compound	case	method	remark	result
freestanding HfO2 membrane with (101) faces and 6 cation layers, derived from the tetragonal P42/nmc polymorph	indexed on a 3.6 × 3.6 × 5.2 Å cell, 1×2 cell, bare	r2SCAN+rVV10	not checked against measurements; it may have no barrier to the lower form; only metastable	mean d(M–O_2c) at the surface 2.04 angstrom; average Bader charge on surface O atoms bonded to 2 cations -1.28 e; mean d(M–O_3c) at the surface 2.19 angstrom; average Bader charge on surface O atoms bonded to 3 cations -1.34 e; mean d(M–O_4c) at the surface 2.20 angstrom; average Bader charge on surface O atoms bonded to 4 cations -1.34 e
self-supporting (110)-cut sheet of tetragonal anatase (I41/amd) TiO2 made up of 12 layers of cations	with 1 H2O taken up on each face per 25 Å² cell	r2SCAN+rVV10	not checked against measurements	mean d(M–O_2c) at the surface 1.85 angstrom; average Bader charge on surface O atoms bonded to 2 cations -1.11 e; mean d(M–O_3c) at the surface 1.94 angstrom; average Bader charge on surface O atoms bonded to 3 cations -1.19 e; mean d(M–OH) for surface OH bonded to 1 cation 1.82 angstrom; mean Bader charge qB of surface OH ligands bound to 1 metal centre -0.53 e
unsupported 4-cation-layer (111) slab cleaved from ferroelectric o-ZrO2 (Pca21)	polar axis c, 1×2 cell, with 1 × (O²⁻ added on the positive face and O²⁻ taken off on the negative face) per 92 Å² cell	r2SCAN+rVV10	not checked against measurements	mean M–(μ_2-O) bond distance on the face with negative bound charge 2.03 angstrom; ⟨q_Bader⟩ of O bound to 2 cations at the P− face -1.29 e; mean M–(μ_3-O) bond distance on the face with negative bound charge 2.16 angstrom; ⟨q_Bader⟩ of O bound to 3 cations at the P− face -1.34 e; mean M–(μ_4-O) bond distance on the face with negative bound charge 2.19 angstrom; ⟨q_Bader⟩ of O bound to 4 cations at the P− face -1.35 e
unsupported 6-cation-layer (001) slab cleaved from ferroelectric o-Hf0.5Zr0.5O2 (Pca21)	polar axis c, Hf and Zr in alternate planes, with 1 × (Cl⁻ added on the positive face and H⁺ added on the negative face) per 26 Å² cell	r2SCAN+rVV10	not checked against measurements	mean M–(μ_2-O) bond distance on the face with negative bound charge 2.01 angstrom; ⟨q_Bader⟩ of O bound to 2 cations at the P− face -1.24 e; mean M–(μ_3-O) bond distance on the face with negative bound charge 2.17 angstrom; ⟨q_Bader⟩ of O bound to 3 cations at the P− face -1.35 e; ⟨d(M–OH)⟩ for μ_2-OH on the P− face 2.18 angstrom; average QTAIM charge of OH with 2 cation neighbors at the surface with negative polarization charge -0.68 e